crystal	symmetry	case	method	remark	result
rutile GeO2	P42/mnm	Au on Ge's site, in its lowest form at each charge	DFT-HSE06	the supercell may bias an open shell's anisotropy; not checked against measurements	transition level above the valence band top at a hydrostatic volume change of -1.5% (0/-1) 2.754 eV; transition level above the valence band top at a hydrostatic volume change of +1.5% (0/-1) 2.655 eV; transition level above the valence band top at -2% biaxial strain in the (001) plane (0/-1) 2.688 eV; transition level above the valence band top at +2% biaxial strain in the (001) plane (0/-1) 2.754 eV; transition level above the valence band top at -1% strain under uniaxial stress along [100] (0/-1) 2.706 eV; transition level above the valence band top at +1% strain under uniaxial stress along [100] (0/-1) 2.714 eV
GaAs	-	Zr atom occupying a Ga lattice site (Zr$_\text{Ga}$), charge-state-specific ground-state geometry	DFT-HSE06	-	transition level above the valence band top at a hydrostatic volume change of -1.5% (+1/0) 1.025 eV; transition level above the valence band top at a hydrostatic volume change of +1.5% (+1/0) 1.031 eV; transition level above the valence band top at -2% biaxial strain in the (001) plane in the most favourable orientation (+1/0) 0.883 eV; transition level above the valence band top at +2% biaxial strain in the (001) plane in the most favourable orientation (+1/0) 0.849 eV; transition level above the valence band top at -1% strain under uniaxial stress along [110] in the most favourable orientation (+1/0) 0.955 eV; transition level above the valence band top at +1% strain under uniaxial stress along [110] in the most favourable orientation (+1/0) 0.988 eV
Si	-	substitutional Au dopant adjacent to the Cr interstitial (Au$_\text{Si}$–Cr$_\text{i}$), charge-state-specific ground-state geometry	DFT-HSE06	the spin is unsure	transition level above the valence band top at a hydrostatic volume change of -1.5% (+1/0) 0.240 eV; transition level above the valence band top at a hydrostatic volume change of +1.5% (+1/0) 0.256 eV; transition level above the valence band top at -2% biaxial strain in the (001) plane in the most favourable orientation (+1/0) 0.131 eV; transition level above the valence band top at +2% biaxial strain in the (001) plane in the most favourable orientation (+1/0) 0.097 eV; transition level above the valence band top at -1% strain under uniaxial stress along [110] in the most favourable orientation (+1/0) 0.149 eV; transition level above the valence band top at +1% strain under uniaxial stress along [110] in the most favourable orientation (+1/0) 0.192 eV
corundum (Al$_2$O$_3$)	-	Hf atom occupying an Al lattice site adjacent to a Mg atom occupying an Al lattice site (Hf$_\text{Al}$–Mg$_\text{Al}$), charge-state-specific ground-state geometry	DFT-HSE06	the supercell may bias an open shell's anisotropy; its two charges lie on unlike sites or axes; not checked against measurements	transition level above the valence band top at a hydrostatic volume change of -1.5% (0/-1) 7.283 eV; transition level above the valence band top at a hydrostatic volume change of +1.5% (0/-1) 7.186 eV; transition level above the valence band top at -2% biaxial strain in the (001) plane (0/-1) 7.462 eV; transition level above the valence band top at +2% biaxial strain in the (001) plane (0/-1) 6.787 eV; transition level above the valence band top at -1% strain under uniaxial stress along [100] in the most favourable orientation (0/-1) 7.265 eV; transition level above the valence band top at +1% strain under uniaxial stress along [100] in the most favourable orientation (0/-1) 7.161 eV
MgO	Fm-3m	Ni on Mg's site, in its lowest form at each charge	DFT-HSE06	the supercell may bias an open shell's anisotropy; not checked against measurements	transition level above the valence band top at a hydrostatic volume change of -1.5% (0/-1) 5.563 eV; transition level above the valence band top at a hydrostatic volume change of +1.5% (0/-1) 5.417 eV; transition level above the valence band top at -2% biaxial strain in the (001) plane in the most favourable orientation (0/-1) 5.420 eV; transition level above the valence band top at +2% biaxial strain in the (001) plane in the most favourable orientation (0/-1) 5.234 eV; transition level above the valence band top at -1% strain under uniaxial stress along [110] in the most favourable orientation (0/-1) 5.457 eV; transition level above the valence band top at +1% strain under uniaxial stress along [110] in the most favourable orientation (0/-1) 5.389 eV